Simulation summary

When the reaction O-H* + VOCl3 → O-VOCl2* + HCl (first ligand exchange) on hydroxylated α-Al2O3(0001), with 15.3 bridging OH per nm² (1.37 nm² cell) is calculated with transition-state theory on HSE06-D3(BJ)//r2SCAN+rVV10 (remark: r2SCAN+rVV10 missed its lab check on barriers; a higher saddle may lie on the way; the products lie above the transition state; the saddle covers only a later part of the step), the log10 k (s⁻¹) for barrier crossing from the initial state of the path, 100 °C is 9.4, the log10 k (s⁻¹) for barrier crossing from the initial state of the path, 200 °C is 10.2, the log10 k (s⁻¹) for barrier crossing from the initial state of the path, 300 °C is 10.6 and the log10 k (s⁻¹) for barrier crossing from the initial state of the path, 400 °C is 11.0.

When the etch step (*Si)SiF3 + Br(g) → *Si• + SiBrF3(g) (Br• breaking the last Si-Si back bond; once the site has reacted with 2 F2) on dimer-reconstructed Si(100)-(2×1) surface with each dimer atom capped by one F (1.18 nm² surface cell) is calculated with transition-state theory on HSE06-D3(BJ)//r2SCAN+rVV10 with a CCSD(T) cluster correction (remark: this method missed its lab check on barriers; a barrierless path may exist; its electronic state is in doubt; semilocal DFT tends to lower or remove radicals' barriers), the log10(k/s⁻¹) from the adsorbed state at 25 °C is 0.7 and the log10(k/s⁻¹) from the adsorbed state at 250 °C is 5.6.

We ran transition-state theory on r2SCAN+rVV10 on the reaction Al-O-H* + ZrCl4 → Al-O-ZrCl3* + HCl (next cycle's ligand exchange; following O-H* + AlMe3 → O-AlMe2* + CH4 and then O-AlMe2* + H2O → O-AlMe(OH)* + CH4 and then O-AlMe(OH)* + H2O → O-Al(OH)2* + CH4; the grafted Al is bonded to one O and one OH of the surface) on (101)-oriented alpha-cristobalite SiO<sub>2</sub> with a silanol number of 4.9 OH/nm2 (all single silanols) (1.63 nm² supercell) (remark: this method missed its lab check on barriers; the products lie above the transition state; the starting surface has a lower form) and found that its log10(k/s⁻¹) from the adsorbed state at 100 °C is -0.1, its log10(k/s⁻¹) from the adsorbed state at 200 °C is 2.7, its log10(k/s⁻¹) from the adsorbed state at 300 °C is 4.5 and its log10(k/s⁻¹) from the adsorbed state at 400 °C is 5.7.

When the reaction N-Zr(NMe2)3* + N2H4 → N-Zr(NMe2)2(NHNH2)* + HNMe2 (co-reactant's ligand exchange; following N-H* + Zr(NMe2)4 → N-Zr(NMe2)3* + HNMe2; the grafted Zr is bonded to one NH and one NH2 of the surface) on β-Si<sub>3</sub>N<sub>4</sub>(0001) with respective NH<sub>2</sub> and NH surface densities of 6.0 and 6.0 nm⁻² (1.50 nm² supercell) is calculated with transition-state theory on HSE06-D3(BJ)//r2SCAN+rVV10 with a ωB97M-V cluster correction (remark: r2SCAN+rVV10 missed its lab check on barriers), the log10(k/s⁻¹) from the adsorbed state at 100 °C is -1.7, the log10(k/s⁻¹) from the adsorbed state at 200 °C is 1.4, the log10(k/s⁻¹) from the adsorbed state at 300 °C is 3.4 and the log10(k/s⁻¹) from the adsorbed state at 400 °C is 4.8.

When the etch step (*Ge)SiF3 → *GeF + SiF2(g) (SiF2 leaving) on Ge(111), with one H on each top Ge atom (1.25 nm² cell) is calculated with transition-state theory on r2SCAN+rVV10 (remark: this method missed its lab check on barriers; the products lie above the transition state; the saddle may be that of another motion), the base-10 logarithm of the rate constant k (s⁻¹) for crossing the activation barrier at 25 °C is -33.9, the base-10 logarithm of the rate constant k (s⁻¹) for crossing the activation barrier at 250 °C is -13.2 and the base-10 logarithm of the rate constant k (s⁻¹) for crossing the activation barrier at 600 °C is -2.1.

When the reaction Ga(C2H5)3(g) + NH2* → NH(Ga(C2H5)2)* + C2H6(g) (exchange with a surface group; the two bonds swap partners) at a surface In atom on otherwise H-terminated InN(0001) (H coverage of 3/4 monolayer, adjacent In-H group, surface supercell of 1.30 nm²) is calculated with transition-state theory on r2SCAN+rVV10 (remark: not checked against measurements; a higher saddle may lie on the way; a lower path may exist; the saddle covers only a later part of the step; the surface rearranged as it relaxed), the log10 k (s⁻¹) for barrier crossing from the initial state of the path, 400 °C is 0.8, the log10 k (s⁻¹) for barrier crossing from the initial state of the path, 550 °C is 3.0 and the log10 k (s⁻¹) for barrier crossing from the initial state of the path, 700 °C is 4.6.

When the reaction N2H4(g) + H* → N2H3* + H2(g) (exchange with a surface group; the molecule's H atom bonds to the surface group's H atom, and the rest of the molecule stays on the surface) at a surface Al atom on H-covered AlN(0001) (H on three top atoms in four, 1.00 nm² cell) is calculated with transition-state theory on r2SCAN+rVV10 (remark: not checked against measurements), the log10(k/s⁻¹) from the adsorbed state at 1100 °C is 11.5, the log10(k/s⁻¹) from the adsorbed state at 1350 °C is 11.7 and the log10(k/s⁻¹) from the adsorbed state at 1600 °C is 12.0.

When the reaction O-H* + AlCl3 → O-AlCl2* + HCl (first ligand exchange) on (010)-oriented β-Ga<sub>2</sub>O<sub>3</sub> with a hydroxylated surface, 5.8 terminal and 5.8 bridge-bonded OH per nm² (1.37 nm² surface cell) is calculated with transition-state theory on r2SCAN+rVV10 (remark: this method missed its lab check on barriers; a lower path may exist; the products lie above the transition state; the saddle may be that of another motion), the log10 k (s⁻¹) for barrier crossing starting from an intermediate, 100 °C is -0.8, the log10 k (s⁻¹) for barrier crossing starting from an intermediate, 200 °C is 2.3, the log10 k (s⁻¹) for barrier crossing starting from an intermediate, 300 °C is 4.4 and the log10 k (s⁻¹) for barrier crossing starting from an intermediate, 400 °C is 5.8.

When the reaction Te(C2H5)2(g) → TeC2H5* + C2H5* (dissociative adsorption) at the two atoms of one dimer (bare As and bare As) on pristine GaAs(001) c(4×4)β (the block's central dimer, A<sub>cell</sub> = 1.28 nm²) is calculated with transition-state theory on rev-vdW-DF2//r2SCAN+rVV10 (remark: r2SCAN+rVV10 missed its lab check on barriers), the log10(k/s⁻¹) from the adsorbed state at 400 °C is 2.0, the log10(k/s⁻¹) from the adsorbed state at 550 °C is 4.5 and the log10(k/s⁻¹) from the adsorbed state at 700 °C is 6.2.

We ran transition-state theory on ωB97M-V//r2SCAN+rVV10 on the reaction Si2Cl6 → SiCl3* + SiCl3* (dissociative adsorption; SiCl3 = trichlorosilyl) on clean wurtzite ZnO(10-10) surface (1.34 nm² surface cell) (remark: r2SCAN+rVV10 missed its lab check on barriers) and found that its log10(k/s⁻¹) from the adsorbed state at 100 °C is 8.2, its log10(k/s⁻¹) from the adsorbed state at 200 °C is 9.1, its log10(k/s⁻¹) from the adsorbed state at 300 °C is 9.7 and its log10(k/s⁻¹) from the adsorbed state at 400 °C is 10.1.

We ran transition-state theory on r2SCAN+rVV10 on the reaction O-H* + O-InMe2* → (O)2InMe* + CH4 (later ligand exchange; following O-H* + InMe3 → O-InMe2* + CH4; the grafted In is bonded to one O and one OH of the surface) on hydroxylated m-HfO<sub>2</sub>(-111) slab carrying 2.3 terminal OH and 2.3 bridging OH groups per square nanometre (1.31 nm² supercell) (remark: this method missed its lab check on barriers) and found that its base-10 logarithm of the rate constant in s⁻¹ for crossing the activation barrier at 100 °C is -6.6, its base-10 logarithm of the rate constant in s⁻¹ for crossing the activation barrier at 200 °C is -2.5, its base-10 logarithm of the rate constant in s⁻¹ for crossing the activation barrier at 300 °C is 0.3 and its base-10 logarithm of the rate constant in s⁻¹ for crossing the activation barrier at 400 °C is 2.2.

When the reaction W(CO)6 → W(CO)5* + CO* (dissociative adsorption) on bare Pt(111) (1.07 nm² cell) is calculated with transition-state theory on rev-vdW-DF2//r2SCAN+rVV10 (remark: r2SCAN+rVV10 missed its lab check on barriers; its electronic state is in doubt), the log10(k/s⁻¹) from the adsorbed state at 100 °C is 11.3, the log10(k/s⁻¹) from the adsorbed state at 200 °C is 11.6, the log10(k/s⁻¹) from the adsorbed state at 300 °C is 11.8 and the log10(k/s⁻¹) from the adsorbed state at 400 °C is 12.0.